Simulation summary

When RuSi₂ (space group I4/mcm) (lattice fixed to that of CoSi₂) is calculated with PBEsol, the calculated band-gap energy is 0.00 eV.